Computed values

rhombohedral NaN3, (10-10) facet, 7.4 Å film by HSE06 => calculated direct band gap 2.436 eV
hexagonal NbMoN2 (P-6m2), neutral Nb-site vacancy, 36-atom cell, from the pure elements by PET-OMat-S (machine-learned potential) => E_form 0.5 eV